Simulation summary

With optB88-vdW//rev-vdW-DF2, we obtain for CH3NCH2 adsorbate on Al3Ta(110), Al-terminated (remark: the same calculation in rev-vdW-DF2 missed its lab check) an adsorption energy (negative if bound) of -1.60 eV and a formation energy (against CH4(g), NH3(g) and H2(g)) of 1.45 eV.

With rev-vdW-DF2//PBE0-D3(BJ), we obtain for the gas-phase reaction Ir(EtCp)(chd) → Ir(EtCp) + chd (chd: 1,3-cyclohexadiene) (remark: not checked against measurements) a reaction enthalpy at 298 K of 448.5 kJ/mol.